According to transition-state theory on optB88-vdW//r2SCAN+rVV10, H2 adsorbed on methylated amorphous SiO2 (a model of SiOCH), with 2.8 Si-CH3 and 1.4 OH per nm², carrying the product of O-H* + Ru(EtCp)(dmpd) → O-Ru(EtCp)* + Hdmpd (1.45 nm² surface unit cell) (remark: not checked against measurements; one patch of a glass that a learned potential made; the precursor's own reaction is doubtful; the slab may have a lower form) has an Arrhenius parameter Ea of molecular desorption at 250 °C of 0.28 eV, a log10 of the molecular desorption rate constant in s⁻¹ at 150 °C of 12.0, a log10 of the molecular desorption rate constant in s⁻¹ at 250 °C of 12.6 and a log10 of the molecular desorption rate constant in s⁻¹ at 350 °C of 13.1.